First-principles data

We ran r²SCAN+rVV10 with HSE06 band edges on a cubic RbH (100)/tetragonal MgF2 (100) stack and found that its valence offset (film less substrate) is 5.87 eV and its conduction offset (film less substrate) is 0.140 eV.